DFT results

Cd₃HgSe₄ (space group P-43m) | LDA (remark: doubtful) | aggregate compressional wave velocity V_P: 3.422 km s⁻¹ | transverse sound velocity v_t of the polycrystalline aggregate: 1.488 km s⁻¹ | Debye temperature Θ_D from the average sound velocity: 165.4 K
Al₄PAs₃ (space group Amm2) | r²SCAN | aggregate compressional wave velocity V_P: 6.463 km s⁻¹ | transverse sound velocity v_t of the polycrystalline aggregate: 3.709 km s⁻¹ | Debye temperature Θ_D from the average sound velocity: 435.9 K
spinel magnesium indate | PET-MAD-S 1.6 (machine-learned potential) | aggregate compressional wave velocity V_P: 6.284 km s⁻¹ | transverse sound velocity v_t of the polycrystalline aggregate: 3.251 km s⁻¹ | Debye temperature Θ_D from the average sound velocity: 463.8 K
LaScAl2O6 (space group Fm-3m) | SevenNet-l3i5 (machine-learned potential) | aggregate compressional wave velocity V_P: 8.193 km s⁻¹ | transverse sound velocity v_t of the polycrystalline aggregate: 4.629 km s⁻¹ | Debye temperature Θ_D from the average sound velocity: 701.7 K